Computed values

compound	symmetry	case	method	remark	result	experiment
orthorhombic Na2ZnBr4	Cmmm	-	r²SCAN	-	D_calc 3.668 g/cm³; mean distance to the closest neighbouring atom 2.724 angstrom; lattice parameter a 8.503 angstrom; lattice constant b 11.63 angstrom; c-axis lattice parameter 3.945 angstrom; avg. NN distance at the Zn site (6 neighbors) 2.663 angstrom	-
ReCoGe	P-62m	-	GGA-PBEsol	-	formation energy per atom 0.0 eV/atom	-
cubic Mn2FeAs	F-43m	under biaxial strain of +2% in the (110) plane	GGA-PBEsol	doubtful	net magnetic moment μ 0.8 μ_B/atom	-
monoclinic AgIrPt4Al8	P2/m	-	optPBE-vdW	-	average volume per atom 16 A^3/atom	-
tetragonal RhCo3Ni2Ga6	I4/mmm	-	mBEEF	doubtful: it includes the strain energy of another functional's geometry	formation energy per atom -0.5 eV/atom	-
In2Al4As3P3	P3m1	-	LDA	-	CBM effective mass 0.34 m₀	-
Ca2Co3P	R-3m	-	PET-OMat-S (machine-learned potential)	-	min. optical phonon freq. at Γ (imag. as negative) -107.2 1/cm	-
tetragonal MnRh2In	P4/mmm	under biaxial strain of +1% in the (001) plane	GGA-PBEsol	-	min. optical phonon freq. at Γ (imag. as negative) 128.1 1/cm	-
chalcopyrite-type CuPN2	-	under biaxial strain of +1.6% in the (100) plane	HSE	-	calculated band gap Eg 3.4 eV	-
ErRu2GaC	Cmcm	-	PET-OMat-S (machine-learned potential)	-	average volume per atom 16 A^3/atom	-
rhombohedral FeCoNi3	R3m	16 GPa	r²SCAN	-	lattice parameter a 2.423 angstrom; c-axis lattice parameter 29.88 angstrom; D_calc 9.540 g/cm³; mean distance to the closest neighbouring atom 2.418 angstrom; minimum distance from Ni to its nearest neighbors 2.412 angstrom; d_max from Ni to its first coordination shell 2.455 angstrom	-
rhombohedral YGaCl6	R-3	in the unit cell of BiGaCl6	SevenNet-0 (machine-learned potential)	-	elastic stiffness c44 15.67 GPa; Hill-averaged Poisson ratio -0.009; longitudinal wave speed cL in a polycrystal 2.961 km s⁻¹; polycrystalline shear wave velocity 2.103 km s⁻¹; Debye temperature from elastic constants 225.4 K	-
rhombohedral LiIrGe2O6	R3	-	MACE-MPA-0 (machine-learned potential)	-	average volume per atom 10 A^3/atom	-
monoclinic ordered Sn0.6Ge0.4	Cm	strained +2.4% in shear between [100] and [010]	LDA	-	electronic density of states near the Fermi level (within about 0.2 eV) 0.429 states/eV per atom	-
rhombohedral In3Ga3PAs5	R3	under uniaxial strain of -0.5% in the [0001] direction	r2SCAN0	-	calculated minimum direct band gap 1.435 eV	-
Bi3S3Te2	I4/mmm	-	HSE06+D3(BJ)	-	calculated band gap Eg 0.0 eV	-
monoclinic Ti2W2CoPt3Si8	C2/m	-	GGA-PBEsol	-	minimum distance from Pt to its nearest neighbors 2.446 angstrom; d_max from Pt to its first coordination shell 2.533 angstrom	-
Sr3Bi2Se4Te2	R-3m	-	r2SCAN+D3(BJ)	-	calculated band gap Eg 1.1 eV	-
cubic CrRh2S4	Fd-3m	-	LDA	doubtful: the average over energy may be far from the value at the Fermi level itself, and can even change the other way	electronic density of states near the Fermi level (within about 0.4 eV) 0.633 states/eV per atom	-
rhombohedral CrV2MoO6	R3	under biaxial strain of -1.6% in the (0001) plane	GGA-PBEsol	-	εzz (z normal to the (0001) plane) 1.504 %	-
CoPt2Pd	P4/mmm	-	r²SCAN	-	net magnetic moment μ 0.8 μ_B/atom	-
monoclinic In2Al4PSb5	Cm	under biaxial strain of -2.4% in the (001) plane	GGA-PBEsol	-	E(ε) − E(0) 12.36 meV atom⁻¹; half-trace of the in-plane stress tensor (compression negative) -2.878 GPa	-
tetragonal AgCd2AlSe4	I-42m	-	GGA-PBEsol	doubtful	ε∞ (isotropic average) 7.744; direction-averaged n(0) 2.783	-
HfIrSn	P-62m	-	PET-OMat-S (machine-learned potential)	-	average volume per atom 19 A^3/atom	-
rhombohedral La3O	R-3c	-	r²SCAN	-	D_calc 6.466 g/cm³; mean distance to the closest neighbouring atom 2.594 angstrom; lattice parameter a 6.592 angstrom; c-axis lattice parameter 17.72 angstrom; avg. NN distance at the La site (2 neighbors) 2.594 angstrom	-
orthorhombic CaLa3Te4	Cmmm	-	PET-MAD-S 1.6 (machine-learned potential)	without LO-TO splitting	ω_max(Γ) 154 1/cm	-
rhombohedral NaLaZr2O6	R3	-	HSE06+BSE	doubtful	binding energy of the first direct exciton 0.663 eV; E_opt (first bright exciton) 4.985 eV; refractive index at 589 nm including excitonic effects 2.177	-
orthorhombic nickel monosilicide	Pmmn	-	r2SCAN+rVV10	-	power reflection coefficient at 589 nm 51.77 %; real refractive index (589 nm) 3.346; optical constant k at λ = 589 nm 2.977; real refractive index (193 nm) 1.903; optical constant k at λ = 193 nm 2.673	NiSi (Pnma): refractive index = 1.541 (at 1549.8 nm, polycrystalline film)
2H-niobium disulphide	-	under uniaxial strain of +1% in the [11-20] direction	r2SCAN+rVV10	-	electronic density of states near the Fermi level (within about 0.2 eV) 0.893 states/eV per atom	-
orthorhombic ordered SnSe0.5Te0.5	Pmn21	-	HSE12	-	calculated band gap Eg 0.9 eV	-
monoclinic PbHfSiO5	C2/c	under biaxial strain of -0.75% in the (100) plane	r²SCAN	-	calculated minimum direct band gap 4.082 eV	-
SrPb2SnTe3S	Pm	-	HSE	-	calculated minimum direct band gap 1.306 eV; hole conductivity effective mass (directional harmonic mean) 0.151 m₀	-